r2SCAN predicts that tetragonal Li₂LaYS₄ (I-4m2, No. 119) has a calculated energy gap of 2.57 eV.
PBEsol gives orthorhombic AlAsO₄ (aluminum arsenate) (Cmcm, No. 63) (using the AlNbO₄ cell parameters) a calculated energy gap of 1.87 eV.
PBE0@PBE predicts that hexagonal lanthana (P-3m1, No. 164) (+2% biaxial strain parallel to (11-20), zero out-of-plane strain) has a calculated energy gap of 6.40 eV. When unstrained La2O3 (P-3m1) is measured, the band gap is 6.0 eV (indirect, approximate).
optPBE-vdW gives orthorhombic Pd₅In (Cmmm, No. 65) (shear strain of +3.6% between the [010] and [100] directions) a calculated energy gap of 0.00 eV.
HISS predicts that monoclinic Ca₄SbBr₅ (C2/m, No. 12) has a calculated energy gap of 2.40 eV.
DD-RSH-CAM predicts that triclinic C₇H₁₆F₃NO₃S (P-1, No. 2) (at 0.5 GPa) has a calculated energy gap of 11.43 eV.
SCAN predicts that Ca4Ti3O10 (I4/mmm) has a calculated energy gap of 2.35 eV.
r2SCAN gives tetragonal NbPt₅Pd₂ (I4/mmm, No. 139) (using the NbPt₅Cu₂ cell parameters) a calculated energy gap of 0.00 eV.